DFT results

Formula & Space group & Functional & Calculated E$_{g}$ [eV] \\
\hline
Zn7Ge(SH)12Cl2F2 & P1 & r2SCAN & 3.85 \\
orthorhombic Rb$_{3}$NbTeS$_{3}$ & Pnma, orthorhombic & DD-RSH-CAM with spin-orbit coupling & 3.93 \\
trigonal Li$_{3}$YN$_{2}$ & P$\bar{3}$m1, trigonal & HSE06 & 2.56 \\
orthorhombic LuSc$_{2}$SbO$_{7}$ & Cmcm, orthorhombic & HSE06 & 5.26 \\